First-principles data

Al diffusion along the coincidence interface of Cu(111) with two sheets of 2H-MoS2, 19:12 coincidence cell, rotation angle 6.6°, MoS2 strained by -0.2% and -0.2% | RPBE+D4 (remark: the same calculation in r2SCAN missed its lab check; an idealized interface) | migration energy of the Al–vacancy pair on Cu sites along [-101]: 1.23 eV | migration energy of the Al–vacancy pair on Cu sites along [1-21]: 1.23 eV